Within DFT (LDA), wurtzite GaN with Sr on 4.17% of the cation sites and Zr on 4.17% of the cation sites (stress-free, one quasi-random Ga44Sr2Zr2N48 cell) (remark: not checked against measurements) is found to have a lattice constant a of 3.203 Å and a cell parameter c of 5.179 Å. the layered Ruddlesden-Popper perovskite Sr3Ti2O7 ((001)-oriented film under +0.5% biaxial strain, space group I4/mmm, axes of the ideal Ruddlesden-Popper cell with a ≤ b) was studied in r²SCAN+rVV10 (remark: not checked against measurements), where its a equals 3.910 Å, its b-axis length equals 3.910 Å, its unit-cell edge length c equals 20.227 Å, its volume per f.u. equals 154.62 Å^3 and its average cation–anion–cation bond angle between linked octahedra equals 178.6 °.